DFT results

Hf4Ti3N7 in R3m
functional: MACE-MPA-0 (machine-learned potential)
G_VRH: 141.8 GPa
aggregate Young's modulus Y (VRH): 361.3 GPa
elastic stiffness constant C11: 456.8 GPa
elastic stiffness constant C12: 169.3 GPa
elastic stiffness constant C13: 180.8 GPa
elastic stiffness constant C33: 419.0 GPa

(10-10) Cs2ThI6 surface in P-3m1, 7.2 Å film
functional: PET-MAD-S 1.6+D3(BJ) (machine-learned potential)
surface energy γ: 0.1 J/m²